{"formula": "Li3Au", "sg": "Fm-3m", "xc": "PET-OMat-S (machine-learned potential)", "K0 [GPa]": 35}
{"formula": "CoNi3SiPb3", "sg": "Pm", "xc": "MACE-MPA-0 (machine-learned potential)", "remark": "doubtful: it relaxed to a cell whose proportions differ from the given one's by over 8%", "K0 [GPa]": 76}
{"formula": "Bi2FeAlO6", "sg": "R3", "xc": "PET-OMat-S (machine-learned potential)", "K0 [GPa]": 116}
{"formula": "B2 AlNi", "sg": "Pm-3m", "measured": "bulk modulus = 166 GPa", "xc": "DFT-r2SCAN", "K0 [GPa]": 177}
{"formula": "VMo2N3", "sg": "P-6m2", "xc": "MACE-MPA-0 (machine-learned potential)", "K0 [GPa]": 370}
{"formula": "B2NP", "sg": "P-4m2", "xc": "PBE+D3(BJ)", "K0 [GPa]": 226}
{"formula": "YCd4PO4", "sg": "P4/mmm", "xc": "DFT-r2SCAN", "K0 [GPa]": 100}
{"formula": "NbCo2Al", "sg": "P4/mmm", "xc": "MACE-MPA-0 (machine-learned potential)", "K0 [GPa]": 202}
{"formula": "rock-salt LaP", "sg": "Fm-3m", "measured": "bulk modulus = 67 GPa", "xc": "DFT-PBEsol", "K0 [GPa]": 78}
{"formula": "Ruddlesden-Popper Ba2ZrO4", "xc": "DFT-PBEsol", "K0 [GPa]": 118}
{"formula": "PbSnHf2O6", "sg": "P4/mmm", "xc": "MACE-MPA-0 (machine-learned potential)", "K0 [GPa]": 171}
{"formula": "ordered Al0.5Ga0.5P", "sg": "R3m", "xc": "PET-OMat-S (machine-learned potential)", "K0 [GPa]": 78}
{"formula": "PtCu3", "sg": "Pm-3m", "xc": "rev-vdW-DF2", "K0 [GPa]": 172}
{"formula": "B1 SrSe", "measured": "bulk modulus = 45 GPa", "xc": "DFT-r2SCAN", "K0 [GPa]": 45}
{"formula": "ordered Na0.75Li0.25I", "sg": "P-43m", "xc": "PW91", "K0 [GPa]": 12}
{"formula": "ordered InCl0.5Br0.5", "sg": "R-3m", "xc": "PET-OMat-S (machine-learned potential)", "K0 [GPa]": 17}